Calculated properties

1. initially bare TiN(100), then modified (added F: 8.4 per nm²), recoil ejection of TiF from the surface, kick along the outward normal to the group TiF as a whole, which has 5 Ti-N bonds to the surface and whose Ti lies 1.77 Å below the highest atom, 0.71 nm² cell at 0 K, one trajectory after a recoil of 10.97 eV: r2SCAN molecular dynamics normal component of the TiF kinetic energy after 85.65 fs 3.44 eV, normal component of the TiF kinetic energy after 102.09 fs 2.61 eV, normal component of the TiF kinetic energy after 121.74 fs 1.86 eV, normal component of the TiF kinetic energy after 144.2 fs 1.54 eV, normal component of the TiF kinetic energy after 169.46 fs 1.31 eV